{"compound": "antiperovskite Sc3InN", "space_group": "Pm-3m", "method": "r2SCAN+rVV10", "near-Fermi-level density of states (DOS, window half-width ≈ 0.4 eV) [states/eV per atom]": 0.461}
{"compound": "trigonal Zr6IrTe2", "space_group": "P31m", "system": "neutral Ir antisite on the Te site (IrTe), pure-element reservoirs, 27-atom supercell", "method": "OFR2", "remark": "doubtful: it includes the strain energy of another functional's geometry", "formation enthalpy [eV]": 1.07}
{"compound": "monoclinic In5GaPSb5", "space_group": "Cm", "system": "neutral In vacancy defect (VIn) (site 5 of 5), pure-element reservoirs, 36-atom supercell", "method": "optB88-vdW", "remark": "doubtful: it includes the strain energy of another functional's geometry", "formation enthalpy [eV]": 1.20}
{"compound": "monoclinic LiPoO2Br", "space_group": "P21/m", "system": "(001)-oriented surface, slab thickness = 14.3 Å", "method": "PET-MAD-S 1.6 (machine-learned potential)", "surface energy [J m-2]": 0.75}
{"compound": "triclinic Ga2AlP2As", "space_group": "P1", "system": "neutral Ga vacancy defect (VGa) (site 3 of 4), pure-element reservoirs, 24-atom supercell", "method": "DFT-PBEsol", "remark": "doubtful", "formation enthalpy [eV]": 3.83}
{"compound": "Y2Pt3Cu", "space_group": "P63/mmc", "method": "optB88-vdW", "near-Fermi-level density of states (DOS, window half-width ≈ 0.4 eV) [states/eV per atom]": 0.428}
{"compound": "vanadium aluminium carbide MAX phase", "system": "neutral N in an interstitial position (N_i), pure-element reservoirs, 32-atom supercell", "method": "PET-OMAD-S (machine-learned potential)", "formation enthalpy [eV]": -0.39}
{"compound": "Ti2CrCN2", "space_group": "I4mm", "method": "DFT (r2SCAN)", "remark": "not the ground state", "near-Fermi-level density of states (DOS, window half-width ≈ 0.4 eV) [states/eV per atom]": 0.243, "spin polarization P close to the Fermi level [%]": -25.35, "largest local spin magnetic moment μ_spin [Bohr magnetons]": 2.396}